Calculated properties

formula & space group & functional & result \\
\hline
Bi₂PbO₄ & Cmcm & optB86b-vdW & computed smallest direct bandgap minus fundamental bandgap of an isolated layer 0.51 eV; depth of the highest occupied state below the vacuum level in an isolated layer 3.99 eV; vacuum level offset ΔE_vac between the two sides of an isolated layer 0.00 eV; computed E_g(monolayer) − E_g(bulk) 0.20 eV; net magnetic moment per unit area of a freestanding monolayer 0 μB per nm² \\
ordered Ga₂Al₂Ge₀.₂₅Si₀.₇₅Sb₂Te & P222 & r2SCAN+rVV10 & donor level depth E_C − E_D (hydrogenic model) 13.7 meV; hydrogenic donor radius 39.0 angstrom; static dielectric constant for point-charge screening 13.4 \\
AlNbCo₂ & P6₃/mmc & DFT (r2SCAN) & E_f -0.3 eV per atom \\
wurtzite-derived zinc silicon nitride & - & r2SCAN+rVV10 & E_f -1.0 eV per atom \\